First-principles data

Formula	Space group	Case	Method	Remark	Result
LiZrSe2	P-3m1	+1.5% uniaxial strain along [0001]	DFT-PBEsol	without LO-TO splitting	highest optical phonon frequency at Γ 314 cm^-1
orthorhombic ScTaIr₂	Cmmm, #65	-	rev-vdW-DF2	-	atomic volume 16.2 Å^3/atom
hexagonal YHBrI	P6₃mc, #186	at 3 GPa	HSE06+D3	-	theoretical band gap 3.94 eV
Na3TeF	Pm-3m	-2.4% biaxial strain in the (001) plane, other dimensions held	mBEEF	-	theoretical min. direct gap 3.765 eV
trigonal In₂AlN₃	P-3m1, #164	-1.6% biaxial strain in the (0001) plane	SG4	-	atomic volume 10.8 Å^3/atom
trigonal Sr₂LaRu₃O₉	P-3m1, #164	-	DFT-r2SCAN	-	crystallographic density Dx 6.848 g/cm^3; nearest-neighbor distance averaged over all atoms 2.129 Å; a-axis length 5.589 Å; lattice parameter c 6.825 Å; average distance from Ru to its 6 nearest neighbors 1.975 Å
Mg2Pb3S3Se2	R-3m	-1% biaxial strain in the (10-10) plane	DFT-HSE06	-	out-of-plane strain ε⊥ for the (10-10) orientation 0.946 %
rhombohedral Al₂PSb	R3m, #160	-4.5% biaxial strain in the (10-10) plane	r²SCAN+rVV10	doubtful: the gap is so narrow that the bands may be crossed or inverted	theoretical band gap 0.07 eV